DFT (r2SCAN) gives TlCr3V2S8 (space group Cm) a Cr spin moment magnitude (with SOC) of 2.68 μB.

r2SCAN+rVV10 predicts that orthorhombic Cs2Cu2NbTe4 (space group C222, No. 21) has a Nb spin moment magnitude (with SOC) of 0.59 μB.

DFT (r2SCAN) predicts that orthorhombic Co4RhIr (space group Immm, No. 71) has a Co spin moment magnitude (with SOC) of 2.09 μB, a Rh spin moment magnitude (with SOC) of 0.82 μB, an Ir spin moment magnitude (with SOC) of 0.74 μB and a total spin magnetic moment with spin-orbit coupling of 9.36 μB per formula unit.

DFT (r2SCAN) gives orthorhombic AmSb3O9 (space group Cmcm, No. 63) an Am spin moment magnitude (with SOC) of 5.34 μB and a total spin magnetic moment with spin-orbit coupling of 5.86 μB per formula unit.